With harmonic transition-state theory on RPBE//rev-vdW-DF2, we obtain for the reaction Mo((CH3)3CN)2(CH3)Cl* + H* → Mo((CH3)3CN)2Cl* + CH4* on Mo(110) (remark: further bonds break past the saddle) a log10 of the reverse rate coefficient in s⁻¹ per surface site at 300 °C, for unit coverages of the reacting species of -2.2.
Calculations on a surface Si atom (bonded to 4 O, and to O of the adsorbate; 1.5 Å below the adsorbate-free surface's top heavy atom) beside intact adsorbed AlMe2(OiPr) on amorphous SiO2 with 4.1 OH per nm² (coverage 0.69 per nm²) with HSE06 ΔSCF on r²SCAN+rVV10 geometries (remark: its lab check passed, but had no case like this; one small patch, and a learned potential made the glass; the surface is metastable, as it has a lower form; at best metastable, as a reacted form is lower) yield a Si 2p3/2 BE (vs. E_vac of the adsorbate-free surface, one-point calibration to experiment) of 109.36 eV and a ΔEB(Si 2p3/2) relative to the substrate line of 0.45 eV.
With r²SCAN+rVV10, we obtain for the band of the symmetric Si-Cl stretch of Cl bonded to Si (mixed with the motion of the slab's own bonds; Si-Si stretch of Si bonded to three Cl and Si; one mode per cell) at the reacting site after the step Si-H* + SiCl4 → Si-SiCl3* + HCl on H-terminated Si(100)-(2×1) (one H per dimer atom) (1.2 nm² supercell) (remark: the product may have lower forms) a bond length averaged over the stretching bonds of 2.048 Å and an interatomic force constant along the bond axis, from the Cartesian Hessian of 14.5 eV/Å².
Calculations on an O vacancy in amorphous Ga-Zn oxide (Ga:Zn = 2:1) (mean over sites, Fermi level at the conduction band minimum, against ½O2) with HISS (remark: a learned potential made the glass; not checked against measurements) yield an E_f (q = +2) of 5.88 eV and an E_f (q = 0) of 4.23 eV.
With LAK on r²SCAN geometries, we obtain for a Zn atom (bonded to 4 O; 3.95 Å from the defect) at interstitial H (charge -1; as H on metal; nearest metals Ga at 1.6 Å, Zn at 2.1 Å, Zn at 3.0 Å, In at 3.2 Å and Zn at 3.3 Å) in amorphous 1:1:2 indium-gallium-zinc oxide (remark: such values missed their lab check; a learned potential made the glass; usually not the lowest form at this charge; includes a lasting rearrangement of the glass) a ⁶⁷Zn C_Q of -23.9 MHz.
Calculations on the gas-phase dissociative ionization e⁻ + AlMe3(PMe3) → AlMe3⁺ + PMe3 + 2 e⁻ with PBE0-D3(BJ)//ωB97X-D3(BJ) (remark: not checked against measurements) yield a 0 K thermochemical limit for the reaction of 9.76 eV.
With optB86b-vdW, we obtain for a 5-layer stack of MoS2 in AbA BcB CaC AcA CaC stacking (stacking sequence read from the bottom up, capital letters denote anions) (remark: not checked against measurements) a distance between neighboring atomic planes at the interface of layers 1 and 2 from the bottom of 3.038 Å, a distance between neighboring atomic planes at the interface of layers 2 and 3 from the bottom of 3.037 Å, a distance between neighboring atomic planes at the interface of layers 3 and 4 from the bottom of 3.059 Å and a distance between neighboring atomic planes at the interface of layers 4 and 5 from the bottom of 3.060 Å.
Calculations on the reaction SiH3OC(CH3)(CHC(CH3)(O))* → SiH2OC(CH3)(CHC(CH3)(O))* + H* on Si-terminated PtSi(011) (axes b < a < c) with rev-vdW-DF2 yield a transition-state Si–H bond length for the bond being broken of 1.78 Å, an absolute value of the transition-state imaginary frequency, frozen slab of 167 cm^-1, a net adsorbate charge at the transition state from Bader analysis of -1.56 e and a zero-point energy correction to the forward activation energy of -0.03 eV.
Calculations on polar orthorhombic (Pca21) HfO2 with Sc on 12.5% of the cation sites and compensating vacancies on 3.12% of the O sites ((111) film at 0% biaxial strain, one quasi-random Hf28Sc4O62 cell, single domain, axis 1 the long one and 3 along the polarization as counted from fluorite) with DFT-LDA (remark: not checked against measurements) yield a piezoelectric stress coefficient e33 of -0.89 C/m², a piezoelectric stress coefficient e31 of -0.47 C/m², a piezoelectric stress coefficient e32 of -0.90 C/m², a piezoelectric stress coefficient e15 of 0.03 C/m² and a piezoelectric stress coefficient e24 of 0.68 C/m².
With r²SCAN+rVV10, we obtain for the reaction Hf(NMe2)4 → C8H23HfN4* + H* (by C-H scission; Hf(NMe2)4 = tetrakis(dimethylamido)hafnium) at a full inhibitor layer of butanal (bound by butanal → C4H7O* + H*; 3.8 per nm²), less one molecule per cell, on clean C54-TiSi2(001) (1.57 nm² surface unit cell) (remark: not checked against measurements; a product has no bond to the surface, and might desorb; the inhibitors move aside, over an unknown barrier; the slab has a lower form) an adsorbed-product state energy with respect to the isolated reactants of 0.13 eV.
Calculations on Cs_i in CDO (SiCOH), CH3/Si = 2/3 (Fermi energy at midgap) with r²SCAN+rVV10 on r²SCAN geometries (remark: not checked against measurements; the glass is a bond-switching model) yield a lowest-energy charge state of 1 e.
With rev-vdW-DF2, we obtain for single-atom O adsorbate on the Ir(111) facet a d_min(O–Ir), adsorbate O to surface Ir of 2.05 Å.
With rev-vdW-DF2 with HSE06 band edges, we obtain for Ta_Ge in α-germanium telluride (using elemental reference phases for the atomic chemical potentials) (remark: not checked against measurements) an energy of defect formation with the Fermi level at the gap centre of 1.81 eV and a defect charge state q (EF at midgap) of 1 e.
With RPBE, we obtain for Ru/Rh(111) (single adatom, 3% biaxial tensile strain) (remark: the same calculation in r2SCAN+rVV10 missed its lab check on metal adatoms; functionals disagree on its spin) an adatom adsorption energy E_ads (gas-phase atom as zero, negative if bound) of -4.275 eV.
Calculations on substitutional Ta on the W site in amorphous WSi2 (averaged over sites) with RPBE on r²SCAN geometries (remark: not checked against measurements; a learned potential made the glass; sites were chosen for an easy hop of the host's atom) yield an impurity–vacancy binding energy with a neighboring V_W (positive values mean attraction) of -0.10 eV, a migration barrier into a neighboring W vacancy of 1.74 eV and a Q − Q_self for the vacancy hop, with W as the self-diffusing atom (barrier difference less binding) of -0.40 eV.
With r2SCAN meta-GGA, we obtain for an O vacancy near the interface of amorphous Al2O3 on bixbyite In2O3(001) (0.1 Å from interface 1 in a-Al2O3, coordinated by 2 Al and 2 In) (remark: one site in one model; one charge is only metastable; a nearby site is lower; a lower state of another sort isn't counted; includes a wider rearrangement of the stack; not converged with the cell's size; a lower structure may be missing; the same calculation in HSE06 missed its lab check) an ε(+2/+1) above EV of bixbyite In2O3 of 2.08 eV and an ε(+2/0) above EV of bixbyite In2O3 of 1.96 eV.
With r2SCAN meta-GGA, we obtain for substitutional Fe on the Ga site at a mixed-type threading dislocation with b = a + c in gallium nitride in P63mc, no. 186 (b = 1/3⟨11-23⟩, line direction [0001], slip plane (1-100), lowest-energy core found, one defect every 10.4 Å along the line) (remark: not checked against measurements) a charge transition level ε(+1/0) at the dislocation core, relative to the bulk VBM of 0.81 eV, a charge transition level ε(0/-1) at the dislocation core, relative to the bulk VBM of 1.85 eV and a (+1/0) transition level above the bulk valence band maximum for the defect in bulk material of 0.01 eV.
Calculations on the complex of SiH2Cl2 with AlH2Cl formed when SiHCl3 and AlH3 exchange ligands in the gas phase (spin-zero state) with ωB97M-V//ωB97X-D3(BJ) (remark: not checked against measurements) yield a ΔH_298 with respect to the isolated reactants of -101.8 kJ mol⁻¹.
Calculations on AlN (wurtzite), Mg content 25% and Ta content 12.5% of cation sites (fully relaxed, single Al30Mg12Ta6N48 SQS) with HSE06 hybrid DFT (remark: not checked against measurements) yield a lattice constant a of 3.220 Å and a lattice constant c of 5.050 Å.
Calculations on a Zn atom (bonded to 4 O; 3.70 Å from the defect) at an O vacancy holding one H (charge +1; as H on metal; the missing O was bonded to 2 Ga and 2 Zn; nearest metals Ga at 1.9 Å, Zn at 2.1 Å, Zn at 2.5 Å, Ga at 3.0 Å and Zn at 3.1 Å) in amorphous 1:3:6 indium-gallium-zinc oxide with r2SCAN meta-GGA (remark: such values missed their lab check; a learned potential made the glass) yield a ⁶⁷Zn C_Q of -12.2 MHz and an EFG asymmetry parameter η of 0.69.
With RPBE on r²SCAN+rVV10 geometries, we obtain for Nb single atom + V_Se(top) + V_Se(bottom), same column, in free-standing 1H-WSe2 monolayer (remark: the same calculation in r2SCAN+rVV10 missed its lab check) an adsorption energy at the most stable site, relative to the isolated atom (positive = bound) of 4.37 eV, a penetration transition-state energy vs. free atom of -1.99 eV, a most favorable site energy, adatom on the perfect sheet as reference of -3.14 eV and an energy at the top of the pass-through path measured from the adatom state on the pristine monolayer of -0.77 eV.
With rev-vdW-DF2, we obtain for atomic bromine adsorbed on the Si-terminated (210) surface of HfSi (b < c < a setting) a d_min(Br–Hf), adsorbate Br to surface Hf of 2.53 Å.
With ωB97M-V//ωB97X-D3(BJ), we obtain for the gas-phase dissociation Mo(NtBu)2Me⁺ → Mo(NtBu)Me⁺ + NtBu (remark: not checked against measurements) a dissociation energy (T = 0 K) of 4.46 eV.
Calculations on the non-polar Pbcn phase of Hf0.75Zr0.25O2 (fully relaxed, single Hf24Zr8O64 SQS) with r²SCAN+rVV10 yield a Q_Bader(Hf), mean of 2.74 e, a Q_Bader(Zr), mean of 2.71 e and a Q_Bader(O), mean of -1.37 e.
Calculations on N_i in AlMo3 in Pm-3n, no. 223 with r2SCAN meta-GGA yield a defect relaxation volume (216-site supercell) of 11.2 Å3, a minimum interatomic distance between the defect atom and Mo of 1.89 Å and a net atomic charge of the N defect atom from Bader analysis of -1.55 e.
Calculations on the gas-phase ligand exchange MoOCl3 + SiH3N(CH3)2 → MoO(N(CH3)2)Cl2 + SiH3Cl with PBE0-D3(BJ)//ωB97X-D3(BJ) (remark: not checked against measurements) yield a 298 K reaction enthalpy of -46.8 kJ mol⁻¹.
Calculations on an O atom (bonded to 2 In and 1 Zn; to 2 In, 1 Ga and 1 Zn without the defect; 2.17 Å from the defect) at interstitial H (charge +1; as a hydroxyl; nearest metals Zn at 2.5 Å, Zn at 2.5 Å, In at 2.8 Å, In at 2.8 Å and Ga at 2.9 Å) in low-density a-InGaZnO4 (ρ = 5.24 g/cm³) with r2SCAN meta-GGA (remark: such values missed their lab check; a learned potential made the glass; includes a lasting rearrangement of the glass) yield a NQCC C_Q for ¹⁷O of 2.55 MHz and an EFG asymmetry parameter η of 0.81.
Calculations on MoCl5 adsorbed on a full inhibitor layer of butylphosphonic acid (bound by BuPO3H2 + OH* → PC4H10O3* + H2O; 3.3 per nm²), less one molecule per cell, on amorphous HfO2 with 6.7 OH/nm² (in-plane cell area 1.19 nm², pressure of the gas 10 Pa) with transition-state theory on HSE06-D3(BJ)//r²SCAN+rVV10 (remark: not checked against measurements; one patch of a glass that a learned potential made; with estimated vibrations) yield a log₁₀ of the equilibrium fractional surface coverage of the undissociated molecule at 400 °C, reactions excluded of -4.0.
Calculations on the reaction Ni(iPr-amd)2* → Ni(CH3CH(CH3)NC(CH2)NCH(CH3)CH3)(iPr-amd)* + H* on Ni/Si-terminated NiSi(111) precovered with 2.6 H per nm² (1.54 nm² cell, iPr-amd: N,N'-diisopropylacetamidinate) with harmonic transition-state theory on rev-vdW-DF2 (remark: this method missed its lab check on clean surfaces' barriers; the surface itself rearranges; the layer rearranges into a higher form than its reference, and a lower one may exist; may be too fast, as any rise to the separated fragments isn't counted) yield a log₁₀ of the forward rate constant kf (s⁻¹) at 200 °C of 2.7, a log₁₀ of the forward rate constant kf (s⁻¹) at 300 °C of 4.4 and a log₁₀ of the forward rate constant kf (s⁻¹) at 400 °C of 5.6.
Calculations on the reaction Si-H + NH3 → Si-NH2 + H2 of one molecule with one Si-H bond in hydrogenated amorphous silicon carbon nitride (SiCN:H) with 21 at.% H (model composition Si46N32C26H28) (for a single site chosen for its low-energy transition state, bond length 1.49 Å, the Si under attack bound to 1 H and 3 C and the departing H to 1 Si) with rev-vdW-DF2 on r²SCAN+rVV10 geometries (remark: not checked against measurements; the glass is a bond-switching model; this glass's gap and easiest reactions may be those of defects) yield an energy of the pre-reaction complex relative to the gas-phase molecule and the bare glass of -0.34 eV.
With ωB97M-V/SMD//B3LYP-D4 with no outer waters and a literature proton hydration energy, we obtain for the aqueous half-reaction [MoOF4(OH)]⁻ + e⁻ ⇌ [MoOF4(OH)]²⁻ (remark: this method missed its lab check; the method's mean absolute error on like measurements is 0.49 V) a standard reduction potential vs. SHE of 0.52 V.
Calculations on the reaction Ti(C2H4)CpCl2* → TiCpCl2* + C2H4* on Al-terminated Al3Ti(110) with harmonic transition-state theory on RPBE//rev-vdW-DF2 yield a log₁₀ of the forward rate constant kf (s⁻¹) at 200 °C of 13.0, a log₁₀ of the forward rate constant kf (s⁻¹) at 300 °C of 13.1, a log₁₀ of the forward rate constant kf (s⁻¹) at 400 °C of 13.1 and a log10 of the reverse rate coefficient in s⁻¹ per surface site at 300 °C, for unit coverages of the reacting species of 6.4.